Simulation summary

| Formula | Case | Functional | Remark | Solute energy on the SiC fracture surface minus that on a substitutional site in bulk NiSi₂ [eV] |
|---|---|---|---|---|
| Si-site As at the coincidence heterointerface of NiSi₂(111) and cubic (3C) SiC(111) with both surfaces terminated by Si | one solute atom per 1.13 nm², matched at 9:13 surface cells, rotated by 13.9°, SiC strained by 2.9% and 2.9% | DFT-r2SCAN | not checked against measurements; an idealized interface, with no sites tried inside the SiC; the conductor would break within itself first; includes a transfer of charge that parted faces wouldn't have | -2.28 |